First-principles data

transition-state theory on optB88-vdW//r²SCAN+rVV10 run on amorphous SiO2 with 4.1 OH per nm², reaction O-H* + Ru(EtCp)2 → O-Ru(EtCp)* + EtCpH (Ru(EtCp)2 = bis(ethylcyclopentadienyl)ruthenium) at a full inhibitor layer of bis(dimethylamino)dimethylsilane (bound by SiMe2(NMe2)2 + H* → SiC4H12N* + C2H7N; 2.1 per nm²), 1.45 nm² cell, gas at 10 Pa (remark: not checked against measurements; one patch of a glass that a learned potential made; the slab has a lower form; with estimated vibrations) finished: log10 of the site-normalised net rate (s⁻¹) at 150 °C, parallel reactions not considered = -27.2, log10 of the site-normalised net rate (s⁻¹) at 250 °C, parallel reactions not considered = -22.6, log10 of the site-normalised net rate (s⁻¹) at 350 °C, parallel reactions not considered = -19.5